{"compound": "an O vacancy holding one H in amorphous In-Ga-Zn oxide (In:Ga:Zn = 4:2:3)", "system": "mean over 3 sites with 3 In around the site", "method": "HSE06", "remark": "a learned potential made the glass; not checked against measurements; leaves out levels buried in the valence band; some of its traps are shallow in r2SCAN, and may ionise in a larger cell", "occupied Kohn–Sham defect level relative to the CBM, q = -1 [eV]": -0.75}
{"compound": "o-Hf₀.₅Zr₀.₅O₂(100) on a-SiO₂", "system": "Si atom (bonded to 4 O at 1.59 to 1.64 Å; 3.5 Å from the defect's centre; 0.6 Å into the amorphous SiO2 from the interface) at interstitial H (charge +1; 0.4 Å into the orthorhombic Hf0.5Zr0.5O2 from the interface) in a stack", "method": "PBEsol ΔSCF on HSE06 geometries", "remark": "atoms' shifts narrowly missed their lab check; one small model of the interface; the alloy is an ordered stand-in; the frozen core made Si's shifts 12% too large in test molecules", "Si 2p XPS peak shift toward higher binding energy from the average position inside the amorphous SiO₂ before the defect is introduced [eV]": -0.46, "initial-state contribution to the Si 2p core-level shift relative to the mean line position inside defect-free amorphous SiO₂ [eV]": 0.07, "core-hole screening part of the silicon 2p XPS peak shift from the mean position inside the defect-free amorphous SiO₂ layer [eV]": -0.53}
{"compound": "surface decomposition of CH₃NH₂* to CH₂NH₂* + H* on the Si termination of NbSi₂(101̄2)", "method": "RPBE//rev-vdW-DF2", "remark": "not checked against measurements; the surface itself rearranges", "reaction energy at infinite separation of the adsorbed species [eV]": -0.06}
{"compound": "an O vacancy near the interface of amorphous Al2O3 on amorphous InGaZnO4", "system": "3.9 Å into the amorphous InGaZnO4 from interface 2, at a site bonded to 3 Ga + 1 Zn", "method": "TASK", "remark": "one site in one model; shallow levels aren't counted; a lower structure may be missing", "stable defect charge from VBM to CBM of amorphous InGaZnO₄ [e]": 2}
{"compound": "α-quartz silica", "space_group": "P3₂21, No. 154", "system": "Oᵢ–Oᵢ center, charge 0, spin 1, about C1 symmetry, nucleus: Si with 4 O at 1.60 to 1.62 Å, 2.82 Å from the atom with the most spin", "method": "HSE06", "remark": "the isotropic part lacks core polarization", "isotropic hyperfine interaction with the ²⁹Si nucleus [MHz]": -0.52, "anisotropic part b of the silicon-29 hyperfine interaction (where A∥ = a + 2b) [MHz]": -0.49}
{"compound": "Ru adatom on pseudomorphic 2 ML Cu/Rh(111)", "method": "transition-state theory on PBEsol", "remark": "not checked against measurements; the added element's arrangement is assumed; the prefactor is assumed, and may be tenfold off", "rate per path of the adatom exchange mechanism with a surface-layer atom at 25 °C [s⁻¹]": 7.4e+08, "rate per path of the adatom exchange mechanism with a surface-layer atom at 100 °C [s⁻¹]": 5.7e+09, "rate per path of the adatom exchange mechanism with a surface-layer atom at 250 °C [s⁻¹]": 6.3e+10, "rate per path of the adatom exchange mechanism with a surface-layer atom at 400 °C [s⁻¹]": 2.6e+11}
{"compound": "bare Co(0001)", "system": "Si atom (in Cl2Si; bonded to 2 Cl, and to 3 Co of the surface) of reacted SiHCl3 (split into Cl2Si (on Co), H (on Co) and Cl (on Co)), coverage 1.19 per nm²", "method": "r2SCAN ΔSCF on r2SCAN+rVV10 geometries", "remark": "not checked against measurements; other products may be lower", "vacuum-referenced Si 2p3/2 BE shift (WF of the adsorbate-free surface added) from Si coordinated to H and 3 Cl in SiHCl₃ vapor [eV]": -4.17, "initial-state part of the Si 2p3/2 shift (relative to Si bonded to H and 3 Cl in gaseous SiHCl3, after adding the adsorbate-free surface's work function) [eV]": -0.61, "final-state (screening) part of the Si 2p3/2 shift (relative to Si bonded to H and 3 Cl in gaseous SiHCl3, after adding the adsorbate-free surface's work function) [eV]": -3.56}
{"compound": "zinc blende Al0.67Sc0.33N with Si on 6.25% of the cation sites and compensating vacancies on 2.08% of the cation sites", "system": "stress-free, one quasi-random Al28Sc16Si3N48 cell", "method": "LDA", "remark": "not checked against measurements", "a-axis lattice constant [Å]": 4.488}
{"compound": "gaseous NHCHCHNH", "method": "PBE0-D3(BJ)", "μD [D]": 0.00, "highest occupied molecular orbital energy [eV]": -8.00, "calculated H-L gap [eV]": 6.14, "zero-point energy (ZPE) [kJ/mol]": 166.3, "standard-state entropy at 298 K [J/(mol K)]": 271}
{"compound": "the Σ39 (752)[-111] symmetric tilt grain boundary in bcc Mo", "method": "r2SCAN", "remark": "this method missed its lab check", "excess energy of the grain boundary per unit area [J/m²]": 2.092, "area-normalized excess volume [Å]": 0.25}
{"compound": "InGaZnO₄ in the amorphous state", "system": "In atom (with a share of the trapped electrons; neighbours O at 2.16, 2.16, 2.21 and 2.29 Å; nearest metal Zn at 2.79 Å; 1.71 Å from the defect) at an O vacancy (charge 0; the missing O was bonded to 1 In and 3 Zn; nearest metals Zn at 1.6 Å, In at 1.7 Å, Zn at 1.8 Å, Zn at 2.8 Å and Zn at 3.3 Å)", "method": "HSE06 on r2SCAN geometries", "remark": "such values missed their lab check, which had only other elements; a learned potential made the glass; includes a lasting rearrangement of the glass", "¹¹⁵In NMR quadrupolar coupling parameter C_Q [MHz]": -156, "asymmetry parameter η of the electric field gradient tensor": 0.62}
{"compound": "amorphous In-Ga-Zn oxide (In:Ga:Zn = 1:1:2)", "system": "Zn atom (bonded to 4 O; 2.87 Å from the defect) at interstitial H (charge -1; as H on metal; nearest metals Zn at 1.7 Å, Zn at 1.8 Å, Ga at 2.2 Å, Zn at 2.9 Å and Zn at 3.1 Å)", "method": "r2SCAN", "remark": "not checked against measurements; a learned potential made the glass; usually not the lowest form at this charge; includes a lasting rearrangement of the glass; without the cell's charged background, about 0.2 eV higher per unit of positive charge; with the core hole its sign may differ", "initial-state contribution to the Zn 1s binding energy shift from the average over Zn atoms in the defect-free film [eV]": -0.42, "Zn 1s BE shift (initial state only, same atom, defective minus pristine) [eV]": 0.11}
{"compound": "Ru(0001) (clean surface)", "system": "reaction EtOH → C2H5O* + H* (by C-H scission; EtOH = ethanol), A = 1.01 nm² per cell", "method": "r2SCAN+rVV10", "q_Bader of the reacting Ru atom at the transition state [e]": 0.07, "q_Bader of the reacting C atom at the transition state [e]": -0.16, "q_Bader of the reacting H atom at the transition state [e]": -0.04}
{"compound": "C", "space_group": "Fd-3m", "system": "Cu on C's site, neutral, 3 unpaired electrons", "method": "PBEsol", "remark": "from a small supercell, whose images affect the defect strongly", "onsite force constant Φii of the copper atom along any direction [eV/Å²]": 31.1}
{"compound": "surface reaction CH₃CH* + O* ⟶ CH₂CH* + OH* on the Cu(111) slab", "method": "r2SCAN+rVV10//rev-vdW-DF2", "remark": "the same calculation in rev-vdW-DF2 missed its lab check", "ETS − EIS, with the reactants adsorbed separately as the initial state [eV]": 0.75}
{"compound": "substrate-free HfO₂ film with a thickness of 8 cation layers, cut parallel to the (011) plane of the polar Pca21 crystal", "system": "polar axis c, with 1 × (O²⁻ added on the positive face and O²⁻ taken off on the negative face) per 37 Å² cell", "method": "r2SCAN+rVV10", "remark": "not checked against measurements; it may have no barrier to the lower form; only metastable", "cation sublattice layer spacing L1–L2 (L1 at the positive face of the polarization P) [Å]": 1.861, "cation sublattice layer spacing L2–L3 (L1 at the positive face of the polarization P) [Å]": 1.686, "cation sublattice layer spacing L3–L4 (L1 at the positive face of the polarization P) [Å]": 1.693, "cation sublattice layer spacing L4–L5 (L1 at the positive face of the polarization P) [Å]": 1.705, "cation sublattice layer spacing L5–L6 (L1 at the positive face of the polarization P) [Å]": 1.796, "cation sublattice layer spacing L6–L7 (L1 at the positive face of the polarization P) [Å]": 1.790}
{"compound": "gas-phase dissociative electron attachment e⁻ + C5Me5H → C9H13 (SMILES CC1=C(C)C(C)=C(C)[CH]1) + CH3⁻", "system": "parent molecule: pentamethylcyclopentadiene", "method": "ωB97M-V//ωB97X-D3(BJ)", "remark": "not checked against measurements", "thermodynamic energy threshold E_thr at 0 K [eV]": 2.82}
{"compound": "interstitial O at the asymmetric 52.2° grain boundary (3 -4 0)/(2 -11 10) (Σ75) in fcc Ir", "system": "site ranked 3 of 132 from the most stable by a learned potential, 0.9 solute atoms per nm²", "method": "r2SCAN", "minimum O-Ir distance [Å]": 2.04, "net Bader charge of the O solute atom [e]": -0.92, "volume of the O solute's Voronoi cell [Å^3]": 12.6}
{"compound": "B1 magnesium oxide", "system": "Naᵢ defect, best-case growth conditions for incorporation, μ_Na = 0 eV with the elemental standard state as zero", "method": "r2SCAN with HSE06 band edges + a hydrogenic model with r2SCAN's band mass", "remark": "a lower state may be missing; not checked against measurements", "E_form at the VBM (q = 0) [eV]": 9.56}
{"compound": "Ta/N co-substituted polar orthorhombic HfO₂, Ta at 3.12% of the cation sublattice and N at 1.56% of the anion sublattice", "system": "fully relaxed, single Hf₃₁TaO₆₃N SQS", "method": "HSE06", "remark": "not checked against measurements", "calculated band gap Eg (counting any defect levels) [eV]": 5.15}
{"compound": "gas-phase dissociative ionization e⁻ + MoO2(Me-amd) → MoO(Me-amd)⁺ + O + 2 e⁻", "system": "Me-amd: N,N'-dimethylacetamidinato", "method": "B2GP-PLYP-D3(BJ)//ωB97X-D3(BJ)", "remark": "not checked against measurements", "thermodynamic energy threshold E_thr at 0 K [eV]": 13.26}
{"compound": "amorphous Si₃N₄ terminated with 4.3 F atoms and 4.3 NH groups per nm²", "system": "etch step F2(g) → F (on a further H) + F (on a further N), with the surface's N-H parted, which frees HF (the first reaction of F2 near the Si-N back bond of (*N)3SiF), at a site with one N that starts bonded to Si at 1.74, Si at 1.77 and Si at 1.79 Å, 1.16 nm² cell", "method": "rev-vdW-DF2//r2SCAN+rVV10", "remark": "not checked against measurements; one patch of a glass that a learned potential made; one site of one small amorphous model; the surface is metastable, as it has a lower form", "initial-state adsorption energy Ead (negative for binding) [eV]": -0.37}
{"compound": "HfZrO4", "space_group": "Pc", "system": "F on O's site next to a vacancy of O, an ordered alloy, in its lowest form at each charge", "method": "HSE06", "remark": "not checked against measurements", "defect relaxation volume for q = 0 [Å^3]": 0.1}
{"compound": "T-phase (P4mm) BaTiO₃ (001) layer between two grounded Pt (001) contacts", "system": "9 cation planes thick, ending in BaO, fcc Pt strained to fit the film, abrupt single-domain model, planes counted from the interface that the polarization points away from", "method": "r2SCAN+rVV10", "remark": "not checked against measurements", "mean cation Bader charge q_Bader in cation plane 1 [e]": 1.51, "mean cation Bader charge q_Bader in cation plane 2 [e]": 2.26, "mean cation Bader charge q_Bader in cation plane 3 [e]": 1.57, "mean cation Bader charge q_Bader in cation plane 4 [e]": 2.28, "mean cation Bader charge q_Bader in cation plane 5 [e]": 1.57, "mean cation Bader charge q_Bader in cation plane 6 [e]": 2.28}